Simulation summary

alpha-Al2O3, Ta-for-Al substitution, charge 0, spin 1, about C3 symmetry / DD-PBE0 on HSE06 geometries / total aluminum spin population: 0.07 electrons / total oxygen spin population: 0.51 electrons / total tantalum spin population: 1.42 electrons
2H-AlN, Na-for-Al substitution, charge 0, spin 1, about Cs symmetry / r2SCAN on HSE06 geometries / total aluminum spin population: -0.01 electrons / total nitrogen spin population: 1.95 electrons / total sodium spin population: 0.05 electrons